Crystal; Space group; Case; Functional; Remark; Surface energy γ [J/m2]
Ru2IrCo4; R3m; (11-20) surface, 6.5 Å film; DFT (PBEsol); -; 2.90
IrNiCu4; P4/mmm; (110) surface, 9.2 Å film; BEEF-vdW; doubtful: it includes the strain energy of another functional's geometry; 1.84
thallium nickelate (TlNiO₃); Pnma, #62; (100) surface plane, film 5.3 angstroms in thickness; HSE06 hybrid DFT; doubtful: it includes the strain energy of another functional's geometry; 0.78
TaPt₃Ni; C2/c, #15; (001) surface plane, film 4.4 angstroms in thickness; SevenNet-0 (machine-learned potential); -; 1.44
Ta₆Nb₅; C2/m, #12; (100) surface plane, film 11.7 angstroms in thickness; r2SCAN meta-GGA; -; 2.67
Al2PAs; I-42d; (110) surface, 5.9 Å film; r²SCAN+D3(BJ)-ATM; doubtful: it includes the strain energy of another functional's geometry; 1.11
YSc₂Pd₃; P4/mmm, #123; (101) surface plane, film 9.4 angstroms in thickness; DFT (PBEsol); -; 1.60
Zr₃Rh₂AuAl₃; P-62m, #189; (10-10) surface plane, film 18.8 angstroms in thickness; WC; doubtful: it includes the strain energy of another functional's geometry; 2.27
CuSn2; Pnma; (001) surface, 17.6 Å film; HSE06 hybrid DFT; doubtful: it includes the strain energy of another functional's geometry; 0.42
Sr₂Ga₂Al; C2/m, #12; (010) surface plane, film 6.9 angstroms in thickness; SOGGA; doubtful: it includes the strain energy of another functional's geometry; 0.87
cesium magnesium bromide (CsMgBr₃); P6₃/mmc, #194; (10-10) surface plane, film 6.5 angstroms in thickness; HSE06 hybrid DFT; -; 0.08
PdAu3In3Sn3; P3m1; (11-20) surface, 6.7 Å film; DFT (PBEsol); -; 0.81
BaSr₂Pd; Cmcm, #63; (001) surface plane, film 20.7 angstroms in thickness; r2SCAN meta-GGA; -; 0.35
NbNiGe; Pnma; (100) surface, 9.4 Å film; PET-MAD-S 1.6 (machine-learned potential); -; 2.73
Co₂AgAl₄; R-3m, #166; (11-20) surface plane, film 7.0 angstroms in thickness; r2SCAN meta-GGA; doubtful: it includes the strain energy of another functional's geometry; 1.47
Y3FeAg; P21/m; (010) surface, 3.8 Å film; vdW-DF2; doubtful: it includes the strain energy of another functional's geometry; 0.97